First-principles data

Stillinger-Weber (force field) gives CdZn4SeTe4 (R3m) a bulk modulus of 54 GPa.
EAM (force field) predicts that Ag1 Ni4 (R-3m) has a bulk modulus of 125 GPa.
DFT (PBEsol) gives Al1 As5 Ga2 In2 (I-4m2) a bulk modulus of 64 GPa.
DFT (PBEsol) predicts that Al3 Au1 Hf3 Si2 (P-62m) has a bulk modulus of 142 GPa.